Calculated properties

orthorhombic lithium hexaboride (Cmmm); DFT-r2SCAN; net moment: 0.00 μB/atom
Lu3Hf2TiC4 (P-3m1); DFT-r2SCAN (remark: the magnetic order is undecided); net moment: 0.03 μB/atom
rhombohedral Pt2Ra4Se (R-3m); r2SCAN+rVV10; net moment: 0.00 μB/atom
monoclinic V2HfBaO8 (C2/m); DFT-r2SCAN; net moment: 0.00 μB/atom
rhombohedral RaB2O4 (R3c); r2SCAN+rVV10; net moment: 0.00 μB/atom
orthorhombic GaRu2Tm2DyGe2 (Cmcm); DFT-r2SCAN (remark: 4f moments left out); net moment: 0.00 μB/atom
MgZnSi2P4 (I-4); DFT-HSE06; net moment: 0.00 μB/atom
orthorhombic Ta2HfP (Cmcm); DFT-r2SCAN; net moment: 0.00 μB/atom
Ca3Ga2As2S2 (P63/mmc); DFT-r2SCAN; net moment: 0.00 μB/atom
orthorhombic PbAsO2Cl (P212121); DFT-r2SCAN; net moment: 0.00 μB/atom
tetragonal IrBaSi (P4/nmm); vdW-DF-cx; net moment: 0.10 μB/atom
monoclinic LuSb3Se6 (P21/c); r2SCAN+rVV10; net moment: 0.00 μB/atom
hexagonal Ti8CsSb9 (P-6m2); r2SCAN+rVV10; net moment: 0.00 μB/atom
tetragonal Sr2AlPO8H4 (I-4); DFT-r2SCAN; net moment: 0.00 μB/atom
tetragonal copper aluminate (P4122); r2SCAN+U; net moment: 0.00 μB/atom
hexagonal Zn4CuLaSr3Na2Si5 (P63mc); r2SCAN+rVV10; net moment: 0.00 μB/atom
orthorhombic ZnBe2Sr3Si3 (Cmcm); DFT-r2SCAN; net moment: 0.00 μB/atom
WRu3 (P-6m2); DFT-r2SCAN; net moment: 0.00 μB/atom
cubic RuTiTe (F-43m); DFT-r2SCAN; net moment: 0.00 μB/atom
orthorhombic MoB2O6 (Pmn21); DFT-HSE06; net moment: 0.00 μB/atom
Li2Tl2GeS4 (C222); DFT-r2SCAN; net moment: 0.00 μB/atom
orthorhombic Co2FeB3 (Pnma); DFT-r2SCAN (remark: the magnetic order is undecided); net moment: 0.20 μB/atom
tetragonal Hf3PbSi4O16 (P-4m2); r2SCAN+rVV10; net moment: 0.00 μB/atom
orthorhombic germanium selenide (Pmn21); r2SCAN+D4; net moment: 0.00 μB/atom
monoclinic VBiPbO5 (C2/m); DFT-r2SCAN; net moment: 0.00 μB/atom
B3As2P (Cmc21); HSE06+D3; net moment: 0.00 μB/atom
YHfAu6 (P4mm); DFT-r2SCAN; net moment: 0.00 μB/atom
hexagonal close-packed zirconium; DFT-r2SCAN; net moment: 0.00 μB/atom
triclinic VTa5TlCs5F36 (P-1); DFT-r2SCAN; net moment: 0.00 μB/atom
monoclinic Zn7Pd4La3 (C2/m); DFT-r2SCAN; net moment: 0.00 μB/atom
monoclinic Ti5Tl2O11 (C2/m); r2SCAN+U+rVV10; net moment: 0.00 μB/atom
tetragonal Al4Ra (I4/mmm); DFT-r2SCAN; net moment: 0.00 μB/atom